Simulation summary

Calculations on NH2 adsorbate on chlorinated α-Al2O3(0001) with σ(terminal Cl) = 5.1 nm⁻² and σ(bridging OH) = 5.1 nm⁻² (coverage 0.73 per nm², intact) with rev-vdW-DF2//r2SCAN+rVV10 (remark: not checked against measurements; at best metastable, as a reacted form is lower in r2SCAN+rVV10) yield an E_slab+ads − E_slab − E_ads,free of -1.40 eV.
With RPBE//rev-vdW-DF2, we obtain for SiBr3CH3 adsorbed on the (110) facet of Mo5Si3 with Si as the terminating layer (remark: the same calculation in rev-vdW-DF2 missed its lab check; an adsorbed state has a lower form, perhaps behind a barrier) a chemisorption or physisorption energy (negative if bound) of 0.28 eV and an E_f (vs. CH4(g), SiH4(g), HBr(g), H2(g)) of -1.58 eV.
With ωB97M-V//r2SCAN+rVV10, we obtain for H2Se/m-HfO2(-111) (clean surface) (coverage 0.76 per nm², intact) (remark: not checked against measurements; at best metastable, as a reacted form is lower in r2SCAN+rVV10) an E_slab+ads − E_slab − E_ads,free of -0.67 eV.
With ωB97M-V//r2SCAN+rVV10, we obtain for EtSH adsorbed on α-quartz SiO2(0001) with 9.7 F per nm² (coverage 0.70 per nm², intact) (remark: not checked against measurements) an E_slab+ads − E_slab − E_ads,free of -0.30 eV.
Calculations on SiH2(NEt2)2 adsorbed on bare β-Ga2O3(010) (coverage 0.49 per nm², intact) with r2SCAN+rVV10 (remark: not checked against measurements; partly dissociated, with a bond stretched by over 18%; the surface is metastable, as it has a lower form; at best metastable, as a reacted form is lower in r2SCAN+rVV10) yield an E_slab+ads − E_slab − E_ads,free of -3.07 eV.
Calculations on Ti(CH3CH(CH3)O)4 adsorbed on Si/Ti-terminated C54-TiSi2(131) (axes a < b < c) with r2SCAN+rVV10//rev-vdW-DF2 (remark: the same calculation in rev-vdW-DF2 missed its lab check) yield a chemisorption or physisorption energy (negative if bound) of -4.00 eV and a formation energy ΔEf with respect to solid titanium and gaseous CH4, H2O and H2 of 1.08 eV.
With RPBE//rev-vdW-DF2, we obtain for O2 adsorbed on Ir(211) precovered with 1.6 (MeCp) per nm² (1.82 nm² cell) (remark: the same calculation in rev-vdW-DF2 missed its lab check on clean surfaces; an adsorbed state may be short-lived) a chemisorption or physisorption energy (negative if bound) of -2.03 eV.
With RPBE-D3//r2SCAN+rVV10, we obtain for Si2H6 on wurtzite ZnO(0001) hydroxylated with 5.6 bridging OH per square nanometre (coverage 0.92 per nm², intact) (remark: not checked against measurements; the slab has an unscreened polarization field; at best metastable, as a reacted form is lower in r2SCAN+rVV10; a bond of the surface opens) an E_slab+ads − E_slab − E_ads,free of -0.86 eV.
With RPBE//rev-vdW-DF2, we obtain for Ru(CO)4 adsorbed on RuAl(110) exposing both Al and Ru atoms (remark: the same calculation in rev-vdW-DF2 missed its lab check; a bond is so stretched that an adsorbate may be little more than its pieces; a ligand is bound by another atom than usual) a chemisorption or physisorption energy (negative if bound) of -3.10 eV and a formation energy ΔEf with respect to solid ruthenium and gaseous CH4, H2O and H2 of 5.75 eV.
With rev-vdW-DF2, we obtain for Ru(acac)2(CO)2 adsorbed on Ru(0001) precovered with 5.0 O per nm² (1.59 nm² cell, acac: acetylacetonate) (remark: this method missed its lab check on clean surfaces) a chemisorption or physisorption energy (negative if bound) of -2.56 eV and a ΔΔE_ads vs. clean surface (positive = weaker binding) of 0.32 eV.
With r2SCAN+rVV10, we obtain for adsorbed NH2 on clean GaP(110) (coverage 0.80 per nm², intact) (remark: this method missed its lab check) an E_slab+ads − E_slab − E_ads,free of -1.76 eV.
With rev-vdW-DF2, we obtain for H2 adsorbed on Si-terminated tetragonal WSi2(112) precovered with 7.2 F per nm² (1.24 nm² cell) (remark: this method missed its lab check on clean surfaces; the surface itself rearranges; may include a further rebuilding of the surface) a chemisorption or physisorption energy (negative if bound) of -0.10 eV and a ΔΔE_ads vs. clean surface (positive = weaker binding) of -0.03 eV.
Calculations on Ta(NtBu)(NEt2)3 adsorbed on bare rutile TiO2(110) (coverage 0.65 per nm², intact) with HSE06-D3//r2SCAN+rVV10 (remark: not checked against measurements; depends on the slab's thickness; at best metastable, as a reacted form is lower in r2SCAN+rVV10) yield an E_slab+ads − E_slab − E_ads,free of -1.85 eV.
With r2SCAN+rVV10//rev-vdW-DF2, we obtain for F(ads) on Rh(111) predosed with F to 9.9 atoms per nm² (1.01 nm² cell) (remark: the same calculation in rev-vdW-DF2 missed its lab check on clean surfaces; the slab's lower magnetic state isn't used) a chemisorption or physisorption energy (negative if bound) of -3.00 eV and a ΔΔE_ads vs. clean surface (positive = weaker binding) of 0.75 eV.
Calculations on Si(OEt)4 adsorbed on bare Cu2O(111) (coverage 0.81 per nm², intact) with ωB97M-V//r2SCAN+rVV10 (remark: not checked against measurements) yield an E_slab+ads − E_slab − E_ads,free of -2.68 eV.
With r2SCAN+rVV10//rev-vdW-DF2, we obtain for AlH3(N(CH3)3) adsorbed on Al/Rh-terminated RhAl(110) precovered with 11.9 F per nm² (1.01 nm² cell) (remark: the same calculation in rev-vdW-DF2 missed its lab check on clean surfaces; the surface itself rearranges; the layer rearranges into a lower form than its reference; an adsorbed state may be short-lived; it may split as it lands; the layer has a lower arrangement that the search missed; may include a further rebuilding of the surface) a chemisorption or physisorption energy (negative if bound) of -4.89 eV.
Calculations on H2O adsorbed on Al/Cu-terminated η2-CuAl(001) (axes b < c < a) with RPBE//rev-vdW-DF2 (remark: the same calculation in rev-vdW-DF2 missed its lab check) yield a chemisorption or physisorption energy (negative if bound) of -0.42 eV.
Calculations on an adsorbed I atom on the Si-terminated NbSi2(10-12) surface precovered with 16.9 Nb atoms/nm² (1.53 nm² cell) with rev-vdW-DF2 (remark: this method missed its lab check on clean surfaces; the surface itself rearranges; the layer rearranges into a lower form than its reference; the layer is metastable) yield a chemisorption or physisorption energy (negative if bound) of -4.22 eV and a ΔΔE_ads vs. clean surface (positive = weaker binding) of -1.40 eV.
Calculations on adsorbed ZrCl4 on 4H-SiC(000-1):H with every surface C site bearing one H (coverage 1.02 per nm², intact) with RPBE-D3//r2SCAN+rVV10 (remark: not checked against measurements) yield an E_slab+ads − E_slab − E_ads,free of -0.47 eV.
Calculations on NiCp(NO) adsorbed on Ni-terminated δ-Ni2Si(100) (axes b < a < c) precovered with 3.8 Cl per nm² (1.05 nm² cell) with RPBE//rev-vdW-DF2 (remark: the same calculation in rev-vdW-DF2 missed its lab check on clean surfaces; the layer rearranges into a higher form than its reference, and a lower one may exist; an adsorbate's ring lies on the surface, and has nearly left its metal) yield a chemisorption or physisorption energy (negative if bound) of -0.49 eV and a ΔΔE_ads vs. clean surface (positive = weaker binding) of 0.85 eV.
Calculations on Sn(NMe2)4 adsorbed on bare hexagonal La2O3(0001) (coverage 0.83 per nm², intact) with HSE06-D3//r2SCAN+rVV10 (remark: not checked against measurements) yield an E_slab+ads − E_slab − E_ads,free of -2.77 eV.
With r2SCAN+rVV10//rev-vdW-DF2, we obtain for H2 adsorbed on Al/Co-terminated CoAl(110) precovered with 7.7 Cl per nm² (0.91 nm² cell) (remark: the same calculation in rev-vdW-DF2 missed its lab check on clean surfaces; it may split as it lands; the slab's lower magnetic state isn't used) a chemisorption or physisorption energy (negative if bound) of -0.06 eV.
Calculations on SiH2(NHtBu)2 adsorbed on bare bixbyite In2O3(111) (coverage 0.56 per nm², intact) with HSE06-D3//r2SCAN+rVV10 (remark: not checked against measurements; at best metastable, as a reacted form is lower in r2SCAN+rVV10) yield an E_slab+ads − E_slab − E_ads,free of -2.20 eV.
Calculations on CF2 on Ge(111) terminated by one Cl atom per surface Ge atom (coverage 0.80 per nm², intact) with HSE06-D3//r2SCAN+rVV10 (remark: not checked against measurements; at best metastable, as a reacted form is lower in r2SCAN+rVV10) yield an E_slab+ads − E_slab − E_ads,free of -0.11 eV.